DFT results

N12 run on gold bismuth antimonide (AuBi₂Sb) (R-3m, No. 166) finished: density of states within about 0.4 eV of the Fermi energy = 0.470 states/eV per atom
HSE06 run on lithium strontium ruthenium oxide (LiSr₂RuO₆) (P2₁/c, No. 14), sodium dopant on a strontium site, substituted fraction x = 1/8 finished: density of states within about 0.4 eV of the Fermi energy = 0.028 states/eV per atom, near-EF spin polarization = 61.76 %, net spin magnetisation per cell = 3 μ_B, maximum spin magnetic moment on a single atom = 0.531 μ_B
HSE06 run on calcium silver gallium sulfide (CaAg₂GaS₄) (I-42m, No. 121), phosphorus dopant on a sulfur site, substituted fraction x = 1/16 finished: density of states within about 0.4 eV of the Fermi energy = 0.159 states/eV per atom
PBEsol run on C15 PuRu₂, manganese dopant on a ruthenium site, substituted fraction x = 1/16 finished: density of states within about 0.4 eV of the Fermi energy = 2.229 states/eV per atom, near-EF spin polarization = 60.58 %, net spin magnetisation per cell = 34.62 μ_B, maximum spin magnetic moment on a single atom = 4.589 μ_B
v2-sregTM run on Ca2HfPt7P3 (I-4m2), neutral Ca interstitial, 26-atom cell finished: density of states within about 0.4 eV of the Fermi energy = 0.348 states/eV per atom
PBEsol run on WPt₉In₂ intermetallic (P4/mmm, No. 123), zinc dopant on a platinum site (site 1 of 4), 5.56% Zn doping finished: density of states within about 0.4 eV of the Fermi energy = 0.522 states/eV per atom
SOGGA run on WCoGe (Pnma) finished: density of states within about 0.4 eV of the Fermi energy = 0.694 states/eV per atom
r²SCAN+rVV10 run on CaRuCoSi2 (I-4m2), neutral Ca vacancy, 25-atom cell finished: density of states within about 0.4 eV of the Fermi energy = 0.468 states/eV per atom